First-principles data

At the vdW-DF3-opt1 level, B5P2BiSb2 in R3m (remark: doubtful: the gap is so narrow that the bands may be crossed or inverted) shows a calculated band gap of 0.04 eV. At the GFN1-xTB (tight binding) level, Pb5ZnSe6 in C2/m shows a volume of 25.7 Å³/atom. According to PET-OMat-S (machine-learned potential), Fe3As2O8 in P-1 (biaxially strained by -2% in the (001) plane) has a volume of 13.1 Å³/atom. According to HSE06, ilmenite CdSnO3 in R-3 has a calculated band gap of 2.80 eV. When CdSnO3 (R-3) is measured, the band gap is 3.07 eV (ilmenite). According to HSE06, Mg3CdZn2Se6 in Cm has a density of 4.262 g/cm³, a mean distance to the nearest neighbour of 2.520 Å, a lattice constant a of 15.40 Å, a lattice constant b of 4.166 Å, a lattice constant c of 9.942 Å and a β of the conventional cell of 105.3 °. According to LDA, SrCu in P63/mmc has a density of states within about 0.2 eV of the Fermi level of 0.556 states/eV per atom. At the r2SCAN level, Ti3Sn in Pmmn (uniaxially strained by +2% along [001]) shows a volume of 18.1 Å³/atom. According to LDA, PdSbSe in P213 has a density of states within about 0.4 eV of the Fermi level of 0.421 states/eV per atom. According to HISS, Ta4Sb2AsP in P-3m1 (remark: doubtful: it relaxed to a cell whose proportions differ from the given one's by over 8%) has a volume of 19.2 Å³/atom. According to HSE06, Sr3GeH2 in Cmcm has a volume of 25.6 Å³/atom. At the r2SCAN level, Cd4HgS4Te in Cm (biaxially strained by +0.8% in the (001) plane) shows a volume of 27.4 Å³/atom. At the r2SCAN level, CaPbSn2Te4 in Cmmm shows a calculated band gap of 0.36 eV. At the TASK level, FePtCuNi2 in Cm (R3m-type order, 20% pairs of dissimilar atoms) shows a calculated band gap of 0.00 eV. According to r2SCAN, Cr2Pd2AgAu3 in Fmmm has a net magnetic moment of 1.07 μB/atom. According to HISS, Sc4As2PSe in P4/mmm has an elastic constant C33 of 221.6 GPa, an elastic constant C44 of 58.96 GPa, a Poisson's ratio (Hill average) of 0.216, a longitudinal speed of sound in a polycrystal of 6.484 km/s, a transverse speed of sound in a polycrystal of 3.903 km/s and an elastic Debye temperature of 475.1 K. According to r2SCAN+rVV10, BaSrLa2CoTe2O12 in R3 has a net magnetic moment of 0.16 μB/atom. At the PBEsol+U level, PrAgAl3 in I4mm (+1.5% biaxial strain parallel to (100), zero out-of-plane strain) shows a density of states within about 0.2 eV of the Fermi level of 0.251 states/eV per atom, a spin polarisation near the Fermi level of -4.77 % and a largest spin moment on one atom of 1.930 μB. According to r2SCAN, Ti3VCrN5 in R3m (biaxially strained by +1% in the (0001) plane) (remark: doubtful) has an energy relative to the unstrained cell of 3.260 meV/atom and a mean in-plane stress, positive in tension of 5.473 GPa. According to PBEsol, Nb2WMoCo8 in P3m1 has an elastic constant C33 of 478.5 GPa, an elastic constant C44 of 92.52 GPa, a Poisson's ratio (Hill average) of 0.308, a longitudinal speed of sound in a polycrystal of 6.402 km/s, a transverse speed of sound in a polycrystal of 3.372 km/s and an elastic Debye temperature of 491.5 K. According to HSE12s, TaTiNbW4Cr in R-3m (R-3m-type order, 100% pairs of dissimilar atoms) has a calculated band gap of 0.00 eV. According to PBEsol, Zn2GeTiP4 in I-4 has a calculated band gap of 0.36 eV. According to r2SCAN, MgAg5Zn2 in I4/mmm (remark: doubtful: the k-mesh, or the interpolation on it, may be too coarse) has a density of states within about 0.2 eV of the Fermi level of 0.286 states/eV per atom. At the PBEsol level, HfNb4 in C2/m (using the TiNb4 cell parameters) shows an elastic Debye temperature of 252.8 K. At the PBEsol level, γ-MnS in P63mc (at 6 GPa) (remark: not the ground state) shows a net magnetic moment of 0.00 μB/atom. At the r2SCAN level, V5Co in Cmmm (biaxially strained by +0.75% in the (001) plane) shows a longest distance from Co to its first shell of neighbours of 2.538 Å and a strain normal to the (001) plane of -0.949 %. According to HLE17, NdPd2Sn2 in I4/mmm (ε = -3% along [100], all other strain components zero) (remark: doubtful) has a density of states within about 0.2 eV of the Fermi level of 0.765 states/eV per atom and a spin polarisation near the Fermi level of 16.04 %. At the HLE17 level, GeH3Cl in Cmc21 (+2% biaxial strain in the (001) plane, other dimensions held) (remark: doubtful) shows a hole mass (harmonic mean over directions) of 2.364 m_e. At the HSE06 level, CsVCl3 in P63/mmc (+1.5% biaxial strain in the (0001) plane, other dimensions held) (remark: doubtful: the run may have ended in a false, metastable or unconverged electronic or spin state) shows a calculated band gap of 0.00 eV. At the HSE06 level, Na2AgTl3S6 in C2/m shows a volume of 21.7 Å³/atom. At the r2SCAN level, Rb2K2CdBi2 in R-3m (+2% biaxial strain parallel to (10-10), zero out-of-plane strain) shows an energy relative to the unstrained cell of 3.076 meV/atom and a mean in-plane stress, positive in tension of 0.527 GPa. According to r2SCAN-L, Ca5Ga4Sn in P4/mmm has a density of states within about 0.2 eV of the Fermi level of 0.415 states/eV per atom. According to HSE06, chalcopyrite CuBSe2 in I-42d (biaxially strained by -3% in the (001) plane) has a strain normal to the (001) plane of 3.160 %.